DFT results

HfC (Fm-3m), dissolved Ge, rich limits set by the pure elements or spontaneous vacancies, ignoring other compounds by PBEsol on r2SCAN geometries (remark: the same calculation in r2SCAN missed its lab check) -> activation energy for Hf-vacancy-mediated diffusion at equilibrium under Hf-rich conditions, referenced to the most stable site 15.01 eV, equilibrium E$_a$ for C-vacancy-assisted diffusion from the ground-state site, Hf-rich 3.33 eV, equilibrium E$_a$ for Hf-vacancy-assisted diffusion from the ground-state site, C-rich 11.36 eV, activation energy for C-vacancy-mediated diffusion at equilibrium under C-rich conditions, referenced to the most stable site 4.55 eV
HfB$_2$ (hafnium diboride) (P6/mmm, #191), tantalum impurity atoms dissolved, rich limits from the elemental reference phases or the onset of spontaneous vacancy formation, neglecting secondary compound phases by PBEsol on r2SCAN geometries (remark: the same calculation in r2SCAN missed its lab check; may not be converged with the cell's size; this route is in doubt) -> activation energy for Hf-vacancy-mediated diffusion at equilibrium under Hf-rich conditions, referenced to the most stable site 12.22 eV, equilibrium E$_a$ for Hf-vacancy-assisted diffusion from the ground-state site, B-rich 8.98 eV